Calculated properties

Hf0.5Zr0.5O2 in the tetragonal P42/nmc structure with Sm replacing 6.25% of the cations, charge-balanced by vacancies on 1.56% of the O sites, unstressed, disorder represented by a single Hf15Zr15Sm2O63 quasirandom cell by r2SCAN+rVV10 (remark: the tetragonal cell is distorted, and is tetragonal only on average) -> Bader charge of Sm (average) 2.22 e, Bader charge of Hf (average) 2.73 e, Bader charge of Zr (average) 2.70 e, Bader charge of O (average) -1.36 e